Computed values

Formula & Space group & System & Theory & Remark & Result \\
\hline
ZrTi3Ru2 & P4/mmm & W_Ti center (13-fold site), substitution level 1/12 & PET-MAD-S 1.6 (machine-learned potential) & - & energy of substitution 1.21 eV \\
Sc2AuAg3 & P4mm & Zr_Sc center (next to 9 Ag and 1 Au), substitution level 1/8 & r²SCAN & - & energy of substitution 0.73 eV \\
(11-20) PdSn surface & P63/mmc & t_film = 4.1 Å & r²SCAN+SOC & doubtful & DOS within ~0.2 eV of E_F 0.605 states/eV per atom \\
Au2Zn2In & I4/mmm & neutral Au-on-Zn antisite, 25-atom cell, from the pure elements & r²SCAN & - & defect formation enthalpy ΔH_f 0.22 eV \\
MgPb2S2Se & P3m1 & Cl substituting for Se, 1 in 4 & MACE-MPA-0 (machine-learned potential) & - & energy of substitution -0.78 eV \\
Ti3FeRu5Si3 & Imm2 & - & GGA-PBEsol & - & bulk modulus B_0 263 GPa \\
antimony selenide bromide & P3m1 & - & MACE-MPA-0+D3(BJ) (machine-learned potential) & - & average volume per atom 30.5 Å3/atom \\
(100) SiGe surface & Pmma & d_slab = 7.8 Å, hydrogen termination & DFT-LDA & - & valence band maximum below the vacuum level 4.63 eV \\
Y2Pd6PS7 & R3 & far configuration & r²SCAN & - & DOS within ~0.4 eV of E_F 0.236 states/eV per atom \\
HfTaSe2Te2 & P2/m & Bi_Hf center, substitution level 1/4 & GGA-PBEsol & doubtful: it includes the strain energy of another functional's geometry & energy of substitution 3.18 eV \\
Mn2GeS4 & Fd-3m & Vac_S^{0} center, supercell of 28 atoms & r²SCAN & - & average nearest-neighbor outward relaxation at the defect site 0.119 Å; largest displacement of a host atom 0.294 Å \\
SnSb2Te4 & R-3m & Mo substituting for Sn, 1 in 4 & rVV10 & doubtful: the moment doesn't fit the electron count, so bands are partly filled on this k-mesh & M_tot per cell 2.598 μ_B; maximum site-projected spin moment 2.125 μ_B \\
Cs2AsP2 & C2/m & - & rSCAN & doubtful: it includes the strain energy of another functional's geometry & mixing enthalpy with respect to Fmmm Cs2As3 and Fmmm Cs2P3 18.23 meV per atom \\
(100) TaMoSi surface & Pnma & t_film = 10.2 Å & optB86b-vdW & - & DOS within ~0.2 eV of E_F 0.744 states/eV per atom \\
ZrTiZn4 & F-43m & Ti_Zr^{0} center, 24-atom supercell, referenced to the pure elements & AM05 & doubtful: it includes the strain energy of another functional's geometry & defect formation enthalpy ΔH_f 0.46 eV \\
Fr2NaFeCl6 & Fm-3m & - & GGA-PBEsol & - & net magnetic moment μ 0.50 Bohr magnetons per atom \\
(11-20) CuZnAs surface & P63mc & t_film = 6.2 Å & r²SCAN+SOC & - & calculated band gap E_g 0.00 eV \\
Fe3Al2Si3 & P-1 & Se_Si center (11-fold site), substitution level 1/12 & TASK & doubtful & M_tot per cell 2 μ_B; maximum site-projected spin moment 1.011 μ_B \\
CrTi2ZrN4 & R3m & - & BLYP & - & DOS within ~0.2 eV of E_F 0.334 states/eV per atom; spin polarization P close to the Fermi level -19.98 %; maximum site-projected spin moment 2.088 μ_B \\
MgGa2Te4 & R-3m & sheet, 1 layer & r²SCAN+D3(BJ) & - & E_vac − E_CBM 4.12 eV \\
(001) Cs2ZrCl4Br2 surface & C2/m & t_film = 12.2 Å & HSE & - & calculated band gap E_g 4.55 eV \\
ZrRuCoGa & F-43m & - & M06-SX & - & DOS within ~0.4 eV of E_F 0.023 states/eV per atom \\
h-TiAl2 & - & Li_Al center (site 1 of 3), substitution level 1/24 & HSE03 & - & DOS within ~0.4 eV of E_F 0.407 states/eV per atom \\
(100) MoRu2Ni surface & Imm2 & t_film = 8.1 Å & HSE & doubtful: it includes the strain energy of another functional's geometry & E_surf 2.80 J/m2 \\